Computed values

[DFT-PBE] CaPbSiO₅ (C2/c): computed least direct gap = 1.72 eV